First-principles data

| crystal | system | method | remark | quadrupole coupling C_Q of ¹⁷O [MHz] | field-gradient asymmetry η |
|---|---|---|---|---|---|
| underdense amorphous InGaZnO₄ of density 5.53 g/cm³ | O atom (bonded to 2 In and 1 Ga; 2.93 Å from the defect) at interstitial H (charge +1; as a hydroxyl; nearest metals In at 2.6 Å, In at 2.6 Å, Ga at 2.8 Å, Zn at 3.1 Å and In at 3.1 Å) | r2SCAN meta-GGA | such values missed their lab check; a learned potential made the glass; includes a lasting rearrangement of the glass | 4.85 | 0.26 |